Simulation summary

crystal	space group	case	method	remark	result
CuAu-ordered AlInAs$_{2}$	-	uniaxial strain ∥ [110]: +1.6%, transverse dimensions constant	PET-OMAD-S (machine-learned potential)	without LO-TO splitting	highest optical phonon frequency at Γ 333 1/cm
Li2BaTa2O7	I4/mmm	+0.75% uniaxial strain along [110]	PBEsol	-	electron effective mass m* 0.42 m_0
NaLiTiCoO4	Cm	+4.5% shear strain between [001] and [010]	PBE	doubtful	calculated E$_{g}$ 0.30 eV
GeBiSbTe4	-	sheet	HSE06	-	calculated direct band gap 1.308 eV
cubic GeTe	Fm-3m	+3% biaxial strain in the (001) plane, other dimensions held	PBEsol	-	avg. NN distance r$_{NN}$ 2.946 Å; shortest Ge–neighbor distance in the first coordination shell 2.946 Å; maximum first-shell Ge–neighbour separation r$_{max}$ 3.042 Å
GaAl2P3	I-4m2	-	PBE	-	calculated direct band gap 1.848 eV
Nb$_{3}$VCN$_{3}$	Pmm2	-	r2SCAN	-	E$_{form}$ -1.04 eV per atom
Sc$_{2}$GeSiO$_{7}$	Cm	-	rigid-ion Morse (force field)	-	arithmetic mean of the Voigt and Reuss shear moduli 70.52 GPa; Hill Young's modulus E$_{H}$ 184.7 GPa; Poisson's ratio (Hill) 0.310; longitudinal wave velocity of the polycrystalline aggregate 8.240 km s⁻¹; polycrystalline transverse sound velocity 4.327 km s⁻¹; Θ$_{D}$ (elastic) 627.1 K